DFT results

With r²SCAN, we obtain for TiSi2C3 (space group P3m1) (+1% biaxial strain in the (10-10) plane) a theoretical band gap of 1.34 eV.